First-principles data

aluminium antimonide in I-4m2; WC; density of states within about 0.2 eV of the Fermi level: 0.388 states/eV per atom; mean Fermi velocity: 11.59 10⁵ m/s
CoPdNi2Ge4 in Pm, -3.6% biaxial strain in the (001) plane, other dimensions held; PET-OMat-S (machine-learned potential); energy relative to the unstrained cell: 40.97 meV/atom; mean in-plane stress, positive in tension: -14.03 GPa
MoAg6 in Fm-3m, -1% uniaxial strain along [111]; DFT (PBEsol); net moment: 0.58 μB/atom
LiAgCuSe2 in C2/m; DFT (PBEsol); density of states within about 0.2 eV of the Fermi level: 0.310 states/eV per atom